First-principles data

| compound | space group | method | Fermi-level density of states [per eV per atom] |
|---|---|---|---|
| La2Fe2Al | P4/mbm | r2SCAN | 0.75 |
| MgIr₄Si₆ | #121 | r2SCAN | 0.11 |
| YNiRh₂B | #123 | r2SCAN | 0.053 |
| SrTa₃Se₆ | #193 | r²SCAN+rVV10 | 0.37 |
| Ag₆(PF₆)F₆ | #148 | r2SCAN | 0.37 |
| Pd₄GaSn₂ | #1 | r2SCAN | 0.29 |
| EuPdZn | #62 | r2SCAN | 0.57 |
| Hf₃TiRh₄ | #123 | r2SCAN | 0.89 |
| Nb₁₀Si₃B₃ | #42 | r2SCAN | 0.24 |
| La₂Co₅Zn₁₂ | #166 | r2SCAN | 0.44 |
| BaSrCa₂In₄ | #166 | r2SCAN | 0.47 |
| W₂Ru₅Ir | #139 | r2SCAN | 0.71 |
| Gd2TcGa6 | Fm-3m | r2SCAN | 0.35 |
| Sc5TiAg4 | P4/mmm | r2SCAN | 0.73 |
| HfCrCo | #38 | r2SCAN | 0.88 |
| MgRhPd₆ | #123 | r2SCAN | 0.92 |
| TiTaCrRu | P4mm | r2SCAN | 0.47 |
| La₂Pd₄ZnSn₃ | #115 | r2SCAN | 0.57 |
| CoIr₃ | #25 | r2SCAN | 0.78 |
| Sc₄AuC₂S | #187 | r2SCAN | 0.29 |
| LaZrCu10 | Pmmm | r2SCAN | 0.68 |
| Pd₃Ag₂Au₃ | #71 | r2SCAN | 0.22 |
| CaLa₂Pt | #160 | r2SCAN | 0.69 |
| BaMgZnGe₂ | #119 | r2SCAN | 0.16 |
| Pd₄PtSn₁₀ | #166 | r2SCAN | 0.32 |
| B2 VMn | - | r2SCAN | 0.62 |
| Y3Ga3Ge2 | Cmcm | r2SCAN | 0.40 |
| W₅CrIr₆ | #71 | r2SCAN | 0.44 |
| FeRh₃Ga₂ | #164 | r2SCAN | 0.54 |
| CaAuIn | #187 | r2SCAN | 0.41 |
| Mn₃P₂ (manganese(II) phosphide) | #12 | r2SCAN | 0.45 |
| Sr₂TiMoO₆ | #47 | r²SCAN+U | 0.065 |